Calculated properties

| Compound | Space group | System | Theory | Largest local d moment surviving at long times in the paramagnet [Bohr magnetons] | Maximum equal-time d-shell moment [Bohr magnetons] | Quasiparticle mass enhancement |
|---|---|---|---|---|---|---|
| YTiRu2 | #123 | - | PBEsol+DMFT | 0.027 | 1.544 | 1.103 |
| WRu3Ge4 | #146 | - | PBEsol+DMFT | 0.117 | 1.480 | 1.103 |
| Co2Fe | #15 | uniaxially strained by +2.4% along [010], zero transverse strain | PBEsol+DMFT | 1.493 | 2.272 | 2.408 |
| VTaCSe2 | #156 | ε_biax = +1.5% in the (11-20) plane, all other strains zero | PBEsol+DMFT | 0.082 | 1.789 | 1.131 |